formula	system	method	remark	nuclear quadrupole coupling constant C_Q of ²H [MHz]	electric-field-gradient (EFG) asymmetry η
non-crystalline In–Ga–Zn oxide with [In]:[Ga]:[Zn] = 1:1:2	H atom (neighbours Ga at 1.72 Å (which has 5 O), Zn at 2.18 Å (4 O), In at 2.18 Å (5 O); nearest O at 2.41 and 2.42 Å) at interstitial H (charge -1; as H on metal; nearest metals Ga at 1.7 Å, Zn at 2.2 Å, In at 2.2 Å, Zn at 2.8 Å and In at 3.1 Å)	r2SCAN meta-GGA	such values missed their lab check, which had only other elements; a learned potential made the glass; usually not the lowest form at this charge	0.032	0.75
InGaZnO$_{4}$ with an amorphous structure	H atom (of a hydroxyl; nearest O at 0.970 and 2.41 Å; its O has Zn at 2.03 Å (which has 4 O), Zn at 2.07 Å (5 O), In at 2.35 Å (6 O)) at interstitial H (charge +1; as a hydroxyl; nearest metals In at 2.5 Å, Zn at 2.5 Å, Zn at 2.5 Å, Ga at 2.8 Å and Zn at 3.1 Å)	HSE06 on r²SCAN geometries	such values missed their lab check, which had only other elements; a learned potential made the glass	0.291	0.02
a-GaZnO (Ga:Zn = 5:1)	H atom (of a hydroxyl; nearest O at 0.997 and 1.71 Å; its O has Ga at 1.86 Å (which has 5 O), Ga at 1.94 Å (5 O)) at interstitial H (charge +1; as a hydroxyl; nearest metals Ga at 2.3 Å, Ga at 2.3 Å, Ga at 2.5 Å, Ga at 3.3 Å and Ga at 3.3 Å)	LAK on r²SCAN geometries	such values missed their lab check, which had only other elements; a learned potential made the glass	0.196	0.20